Simulation summary

Ru2Co3Pd2 (C2/m), on the lattice of Fe2Co3Pd2 by PBEsol+DMFT -> largest lasting moment of a d shell in the paramagnet 0.950 μB, largest instantaneous moment of a d shell 1.677 μB, mass enhancement of the quasiparticles 1.921
orthorhombic Cu1 W1 (#51) by BLYP -> volume 14.7 Å³ per atom